Compound  System  Theory  Remark  ¹⁷O QCC (C_Q) [MHz]
InGaZnO4 (amorphous)  O atom (bonded to 1 In, 1 Ga and 1 Zn; to 1 In, 2 Ga and 1 Zn without the defect; 1.29 Å from the defect) at an O vacancy (charge +2; the missing O was bonded to 2 In and 1 Zn; nearest metals In at 2.2 Å, Ga at 2.4 Å, Zn at 2.7 Å, Ga at 3.0 Å and In at 3.0 Å)  LAK on r2SCAN geometries  such values missed their lab check; a learned potential made the glass  4.11